We ran r²SCAN+rVV10 on a Hf atom (in Cl3Hf; bonded to 3 Cl, and to 2 O of the surface) of reacted HfCl4 (split into Cl3Hf (on Hf and O) and Cl (on Hf)) on clean amorphous HfO₂ surface (coverage 0.84 per nm²) (remark: one small patch, and a learned potential made the glass; other products may be lower) and found that its shortest Hf–Cl bond length is 2.34 Å, its maximum bond distance r_max(Hf–Cl) is 2.52 Å, its shortest Hf(adsorbate)–O(surface) bond length is 1.94 Å, its length of the longest bond from hafnium to surface oxygen is 2.15 Å and its height z (z = 0 at the top heavy atom of the adsorbate-free surface) is 0.7 Å.